compound & symmetry & system & theory & remark & formation energy [eV] \\
\hline
hexagonal CuHf$_5$Sb$_3$ & P6$_3$/mcm, No. 193 & neutral antisite hafnium on the antimony sublattice (Hf$_{Sb}$), 36-atom cell, from the pure elements & HSE06 & doubtful: it includes the strain energy of another functional's geometry & 2.11 \\